First-principles data

B occupying Si sites at the coincidence-lattice interface of tetragonal MoSi2(110) against Ti-terminated TiN(111) (substitutional on Si (0.5 Å from the interface plane, one solute per 0.71 nm²), 4:9 commensurate cells, misorientation 0.1°, TiN strains 0.9% and 0.6%) was studied in DFT (r2SCAN) (remark: not checked against measurements; an idealized interface, with no sites tried inside the TiN), where its segregation energy from a substitutional site in bulk MoSi2 (negative if bound) equals -0.47 eV.